Computed values

[LAK] hexagonal WC, r2SCAN structure: specific Sharvin conductance, (0001) plane = 0.190 ×10¹⁵ S/m², specific Sharvin conductance, (10-10) plane = 0.202 ×10¹⁵ S/m², specific Sharvin conductance, (11-20) plane = 0.202 ×10¹⁵ S/m², specific Sharvin conductance, (10-11) plane = 0.210 ×10¹⁵ S/m²
[r2SCAN meta-GGA] FeSi-type RuSi, oxygen at an interstitial site: O–Si nearest-neighbour bond length for charge 0 = 1.72 Å
[HSE06 hybrid DFT] P42/nmc HfO2 containing 12.5 cation% Al, 6.25 cation% Ti and compensating vacancies on 3.12% of O sites, stress-free, one quasi-random Hf26Al4Ti2O62 cell (remark: not checked against measurements; the tetragonal cell is distorted, and is tetragonal only on average): orientationally averaged ε_∞ = 4.28
[r2SCAN ΔSCF on r2SCAN+rVV10 geometries] adsorbate-free Ru(0001), O atom (in MoO2; bonded to Mo, and to Ru of the surface) of the adsorbed product of the step MoO2Cl* → MoO2* + Cl* (earlier: MoO2Cl2 dissociates at its bond to Cl), coverage 0.99 per nm² (remark: its lab check passed, but had no case like this; the product may have lower forms): O 1s binding energy (referenced to the Fermi level, calibrated to one measured line) = 529.42 eV
[r2SCAN meta-GGA] ZnO (space group P63mc) doped with 1.2×10²¹ cm⁻³ Ge (2.78% of the Zn sublattice), periodic array of neutral dopants, at the undoped r2SCAN lattice, no spin-orbit coupling (remark: the same calculation in HSE06 missed its lab check): conductivity effective mass along c (pristine host, rigid-band model, same electron density) = 0.551 m_0, optical effective mass for E ⊥ c (pure host, rigid bands, equal electron count) = 0.573 m_0
[PBEsol (partly with r2SCAN force constants) + T-matrix and Boltzmann transport] zincblende GeSi, fluorine at an interstitial site, ordered model, charge -1, no free-carrier scattering (remark: the same calculation in r2SCAN missed its lab check on dopants that give free carriers; the real, disordered material conducts heat much less well): lattice thermal conductivity κ_L (300 K, 1e17 defects/cm³) = 109 W m-1 K-1, lattice thermal conductivity (LTC) with 1 × 10^18 defects/cm^3 at T = 300 K = 108 W m-1 K-1, phonon contribution to the thermal conductivity at 300 K with 1 × 10¹⁹ defects per cm³ = 102 W m-1 K-1, phononic thermal conductivity at 300 K with 1 × 10²⁰ defects per cubic centimeter = 73.4 W m-1 K-1, lattice part of the thermal conductivity at 300 K with 1 × 10²¹ defects per cm³ = 34.3 W m-1 K-1
[ωB97M-V//ωB97X-D3(BJ)] reaction TaCl3(NH2)(g) → TaCl3(g) + NH2(g) (remark: not checked against measurements; a ground state's spin is unsure; spin-contaminated): bond dissociation energy at 0 K = 4.01 eV
[DFT (PBEsol)] LuRuB2 in Pnma, r2SCAN structure, axes b < a < c: v_F (Fermi-surface average) = 1.96 ×10⁵ m/s
[r2SCAN-D4//ωB97X-D3(BJ)] gas-phase ion-pair formation e⁻ + NEt2 → NEt⁺ (rearranged) + C2H5⁻ + e⁻, parent molecule: diethylaminyl radical (remark: not checked against measurements): 0 K thermochemical limit for the reaction = 10.22 eV
[rev-vdW-DF2 on r2SCAN+rVV10 geometries] amorphous-phase SiO2, one CO2 molecule, at one cell's bottleneck, in a ring of 7 Si and 7 O atoms, centred 2.06 Å from the nearest atom of the undisturbed glass, closest contact C to O 2.55 Å (remark: not checked against measurements; a learned potential made the glass): gas permeation barrier, taken as the maximum insertion energy along the easiest path through the glass with respect to the free gas = 0.77 eV, migration barrier from the lowest-energy site to the highest saddle point on the most favorable path through the glass = 1.14 eV
[LAK on r2SCAN geometries] amorphous mixed oxide of indium, gallium and zinc in the atomic proportions 1:4:1, Zn atom (bonded to 3 O; to 4 O without the defect; 2.54 Å from the defect) at interstitial H (charge -1; as a hydroxyl; nearest metals Ga at 2.4 Å, Zn at 2.5 Å, Zn at 2.5 Å, Ga at 2.8 Å and In at 3.0 Å) (remark: such values missed their lab check; a learned potential made the glass; it may ionize in a larger cell; metals trap two of the electrons, and in HSE06 such forms are almost never as stable as charge +1): ⁶⁷Zn quadrupole coupling C_Q (eQV_zz/h) = 14.3 MHz
[rev-vdW-DF2//r2SCAN+rVV10] chlorinated (-111)-oriented slab of monoclinic HfO2 with 9.2 × 10¹⁴ chlorine atoms per cm², reaction Hf* + 4 Cl* → Hf vacancy + HfCl4(g) at a top Hf atom (originally bonded to 4 O and 3 Cl), 1.31 nm² cell (remark: not checked against measurements; includes the strain of a crowded layer; may include a rearrangement of the surface): etch product desorption energy = 0.79 eV
[PBEsol + transition-state theory with r2SCAN vibrations] vacancy left by removing one Pd atom from the Pd-terminated (11-20) surface of Fe2P-type Pd2Si, ideal cut, lowest-energy termination (remark: the same calculation in r2SCAN missed its lab check on pure metals' adatoms; the vibrations may not be converged with the k-points; this ideal face wouldn't be stable in equilibrium; the crystal distorts easily, so it may depend on the cell; may be far off, as the crystal is nearly unstable): log10 D_defect (cm²/s) at 300 °C, ∥ [001] = -16.0
[r2SCAN+rVV10] β-Si3N4(0001) with 6.0 NH2 and 6.0 NH per nm², Hf atom (in AlCl2H5HfN3; bonded to 3 N, and to 4 N of the surface) of the adsorbed product of the step Hf-N-H* + AlCl3 → Hf-N-AlCl2* + HCl (earlier: HfCl4 binds at N-H and loses Cl as HCl, then NH3 replaces the grafted group's Cl with NH2, releasing HCl (three times)), coverage 0.67 per nm² (remark: the product may have lower forms): shortest Hf–N bond length = 2.01 Å, d_max(Hf–N) = 2.35 Å, shortest Hf–N_surf bond distance = 2.17 Å, Hf-N bond length to surface (max) = 2.62 Å, height h above the top non-H atom of the adsorbate-free slab = 0.7 Å
[harmonic transition-state theory on RPBE//rev-vdW-DF2] CC(O)CC(C)O* → CC(O)CCO* + C* on Mo(321): decadic logarithm of the forward rate coefficient in s⁻¹ at 200 °C = 1.5, decadic logarithm of the forward rate coefficient in s⁻¹ at 300 °C = 3.6, decadic logarithm of the forward rate coefficient in s⁻¹ at 400 °C = 5.1, log10 of the reverse rate constant in s⁻¹ at 300 °C, per site at unit coverages = 2.1
[HSE06 + one-dimensional multiphonon theory] diamond cubic Si in Fd-3m, titanium at an interstitial site, net spin 2 μB at charge +2 and 3 μB at charge +1 (remark: this level is far from its measurements; from an extrapolated curve; depends on where the coupling is taken; such values missed their lab check badly, and real capture can be far faster): hole capture cross-section σ_p at 300 K via direct multiphonon emission, defect charge q = +1 before capture = 7.3e-18 cm², hole capture cross-section σ_p at 150 K via direct multiphonon emission, defect charge q = +1 before capture = 2.6e-18 cm², hole capture cross-section σ_p at 450 K via direct multiphonon emission, defect charge q = +1 before capture = 1.1e-17 cm², direct multiphonon rate coefficient for hole capture at T = 300 K into the defect with initial charge q = +1 = 1.1e-10 cm³/s, activation energy of the hole capture cross section near 300 K for charge state +1 = 0.03 eV
[transition-state theory with Eckart tunneling on r2SCAN-D4//ωB97X-D3(BJ)] gas-phase abstraction reaction of AlF3 with SiCl3 to give AlF2 and SiCl3F (remark: a lower saddle may exist): log10 of the high-pressure-limit rate constant (cm³ molecule⁻¹ s⁻¹) at 100 °C = -15.9, log10 of the high-pressure-limit rate constant (cm³ molecule⁻¹ s⁻¹) at 200 °C = -15.6, log10 of the high-pressure-limit rate constant (cm³ molecule⁻¹ s⁻¹) at 300 °C = -15.4, log10 of the high-pressure-limit rate constant (cm³ molecule⁻¹ s⁻¹) at 400 °C = -15.3
[r2SCAN meta-GGA] Pca2₁ ZrO2 with 6.25% Ti on the cation sites, (001) film at 0% biaxial strain, one quasi-random Zr30Ti2O64 cell, uniform polarization reversal through the tetragonal structure (remark: the same calculation in r2SCAN+rVV10 missed its lab check; real films switch at far lower fields): homogeneous-switching coercive field from the path's steepest slope, forward = 7.1 MV/cm, homogeneous-switching coercive field from the path's steepest slope, backward = 10.4 MV/cm
[DFT (PBEsol)] anatase TiO2:Sc (2 Sc replacing Ti, 1 O vacancy, 8-formula-unit cell), lowest arrangement found, stress-free, space group P1 (remark: not checked against measurements; the anatase cell is probably only metastable; the anatase cell is partly reconstructed): lowest non-acoustic phonon frequency at the gamma point (23-atom cell, LO-TO splitting omitted) = 74 1/cm, maximum optical phonon frequency at Γ (23-atom cell, LO–TO splitting neglected) = 927 1/cm
[r2SCAN meta-GGA] amorphous indium zinc oxide with an atomic In:Zn ratio of 1:3, Zn atom (bonded to 5 O; 3.94 Å from the defect) at an O vacancy holding one H (charge +1; as H on metal; the missing O was bonded to 1 In and 3 Zn; nearest metals Zn at 1.9 Å, In at 2.1 Å, Zn at 2.3 Å, Zn at 2.8 Å and Zn at 3.2 Å) (remark: such values missed their lab check; a learned potential made the glass): ⁶⁷Zn quadrupole coupling C_Q (eQV_zz/h) = 15.5 MHz, quadrupolar asymmetry = 0.87
[LAK on r2SCAN geometries] monoclinic β-Ga2O3 (C2/m) with 2.5% of the Ga atoms replaced by Ta (9.5×10²⁰ cm⁻³), periodic array of neutral dopants, site beside 6 O, at the undoped r2SCAN lattice, no spin-orbit coupling (remark: the same calculation in HSE06 missed its lab check): Fermi level relative to the valence band maximum = 4.328 eV, absorption-edge blueshift = 1.085 eV, optical effective mass of the conduction electrons = 0.436 m_0, unscreened free-carrier plasma energy = 1.73 eV
[HSE06 hybrid DFT] InGaZnO4 in P2/m, pair made of a tin-on-gallium substitution and the gallium vacancy, Ga and Zn ordered in rows, charge -1, spin 1/2, about C1 symmetry, nucleus: Sn with 5 O at 1.94 to 2.06 Å, part of the defect, 4.01 Å from the atom with the most spin (remark: this charge is never the stable one; the isotropic part lacks core polarization): smallest-magnitude principal value of the ¹¹⁹Sn hyperfine tensor = 3.17 MHz, ¹¹⁹Sn hyperfine A-tensor eigenvalue with the second-largest absolute value = 3.62 MHz, tin-119 hyperfine tensor eigenvalue with the largest absolute value = 4.50 MHz
[RPBE ΔSCF on r2SCAN+rVV10 geometries] bare Rh(111), N atom (in C4H12N2Si; bonded to 2 C and Si) of reacted SiH2(NMe2)2 (split into C4H12N2Si (on Rh) and 2 × H (on Rh)), coverage 1.01 per nm² (remark: its lab check passed, but had no case like this; other products may be lower): N 1s binding energy (referenced to the Fermi level, calibrated to one measured line) = 398.39 eV
[r2SCAN meta-GGA] amorphous mixed oxide of indium, gallium and zinc in the atomic proportions 4:1:1, In atom (with a share of the trapped electrons; neighbours O at 2.12, 2.14, 2.20 and 2.63 Å; nearest metal In at 2.69 Å; 2.9 Å from the defect) at interstitial H (charge -1; as a hydroxyl; nearest metals In at 2.4 Å, In at 2.4 Å, In at 2.5 Å, In at 2.9 Å and Ga at 3.0 Å) (remark: a learned potential made the glass; metals trap two of the electrons, and in HSE06 such forms are almost never as stable as charge +1; includes a lasting rearrangement of the glass): n_s(defect) − n_s(no defect) within the same atom's sphere = 0.12
[r2SCAN+rVV10//rev-vdW-DF2] TiCp adsorbed on Al-terminated γ-TiAl(110) (remark: the same calculation in rev-vdW-DF2 missed its lab check; the energy of spin polarization is rev-vdW-DF2's; the slab's lower magnetic state isn't used): E_f [reference phases: Ti(s), CH4(g), H2(g)] = 4.36 eV
[optB88-vdW//rev-vdW-DF2] reaction cyclo[CH(SiH2)CHCHCHCH]* → (Cp)* + SiH2* on Ni/Si-terminated NiSi(010) (axes b < a < c) (remark: the same calculation in rev-vdW-DF2 missed its lab check): intrinsic activation energy of the surface step, from the adsorbed reactant = 0.74 eV
[RPBE] Lu_ad on Al-terminated C15-Al2Lu(111), ideal cut, lowest-energy termination (remark: not checked against measurements): E_form^eff (T = 300 °C, vs. bulk crystal at exact stoichiometry) = 0.44 eV
[ωB97M-V/SMD//B3LYP-D4 with 12 explicit outer waters] reaction [Ca(H2O)8]²⁺ + HO2⁻ ⇌ [Ca(HO2)(H2O)6]⁺ + 2 H2O in aqueous solution, ligand, in any protonation state: peroxide (remark: this method missed its lab check; the method's mean absolute error on like measurements is 1.8 log units): log10 of the stability constant at 25 °C = 3.9, standard reaction free energy ΔG° at 25 °C = -22.0 kJ/mol
[ωB97M-V//ωB97X-D3(BJ)] electron-impact ion-pair formation from gas-phase IrHF2 giving IrF2⁺ and H⁻ (remark: not checked against measurements): 0 K thermochemical limit for the reaction = 12.56 eV
[TASK] O vacancy close to the GaN(0001)/Al2O3 interface, 0.8 Å into the amorphous Al2O3 from interface 1, the Ga face, (0001), of GaN against Al2O3 (remark: one site in one model; a lower structure may be missing; the same calculation in HSE06 missed its lab check): ε(+2/0) − E_VBM, GaN = 1.64 eV
[r2SCAN+rVV10//rev-vdW-DF2] CHCHCCHCH(ads) on HfSi(210) (Si-term., b < c < a) (remark: the same calculation in rev-vdW-DF2 missed its lab check): formation energy w.r.t. CH4(g) + H2(g) = 5.77 eV
[r2SCAN+rVV10//rev-vdW-DF2] NiSi2 in Fm-3m, (311) surface plane, outer planes as cut: Si/Si/Ni/Si at depths of 0.0/0.8/1.2/1.6 Å (remark: not checked against measurements): surface energy σ (at mid-range chemical potentials) = 1.83 J/m2